First-principles data

Q: What does one-shot HSE06 on r2SCAN+rVV10 orbitals and geometries give for a Wulff-shaped particle of brookite (Pbca) TiO2 (bare, from bulk and surface energies alone) (remark: the same calculation in r2SCAN+rVV10 missed its lab check; probably wrong, as the bulk phases come out in the wrong order)?
A: The equivalent sphere diameter above which it is more stable than the rutile (P42/mnm) phase (at that phase's density) is 3.7 nm.